Rh₂LiSb (space group Fm3̄m, No. 225) by r2SCAN+rVV10 => theoretical density 9.72 g/cm^3, energy above the convex hull of competing phases -102 meV atom⁻¹, cohesive energy Ec 4.63 eV per atom, density of states at the Fermi energy 0.41 per eV per atom
PtPdGe₂ (space group P2₁/m, No. 11) by DFT-r2SCAN => mean atomic volume 16 Å³ per atom
MgAg5Zn4 (space group P4/mmm) by DFT-r2SCAN => theoretical density 8.57 g/cm^3, energy above the convex hull of competing phases 16 meV atom⁻¹, cohesive energy Ec 2.26 eV per atom, density of states at the Fermi energy 0.23 per eV per atom
VSc₈Si₇O₂₈ (space group Cm, No. 8) by r2SCAN0 (remark: the magnetic order is undecided) => highest magnetic moment on any atom 0.74 Bohr magnetons, magnetisation μ0M 0.02 T
Cu₃FeTi₈(001) (space group P4/mmm, No. 123) by RPBE => H adsorption energy (RPBE) -0.64 eV
HgPd₂Cs₂ (space group R3̄m, No. 166) by DFT-r2SCAN => heat of formation -0.2 eV per atom
TiZr₂O₆(113̄) (space group P2₁/c, No. 14) by DFT-r2SCAN => surface energy γ 1.1 J/m2
BiTlNa (space group C2/m, No. 12) by r2SCAN+rVV10 => magnetic moment per atom 0.0 μB/atom
HfIn (space group P4/mmm), (100) surface by DFT-r2SCAN => E_vac − EF 4.2 eV
ThTiO4 (space group I41/a), (110) surface by r2SCAN+rVV10 => surface energy γ 1.5 J/m2
orthorhombic MnFeP (space group Pnma) by DFT-r2SCAN => mean atomic volume 12 Å³ per atom
ZrBaN₂ (space group P4/nmm, No. 129) by DFT (LDA) => shear modulus μ 41 GPa, Young's modulus (Y) 111 GPa
Ir₅Ru₃(114) (space group I4̄m2, No. 119) by BEEF-vdW, on RPBE's structures => H adsorption energy (BEEF-vdW) -0.40 eV, S adsorption energy (BEEF-vdW) -2.39 eV, E_ads(H) − E_ads(S) (BEEF-vdW) 1.99 eV
beta-PbO(100) (space group Pbcm, No. 57) by r2SCAN+rVV10 => electron affinity (semilocal DFT) 2.78 eV, E_vac − E_VBM (semilocal DFT) 5.14 eV
Bi24V2O41 (space group P222) by PBE0 => mean atomic volume 16 Å³ per atom
CdHg₂Te₂Se (space group Cmc2₁, No. 36) by QSGW => theoretical band gap 0.6 eV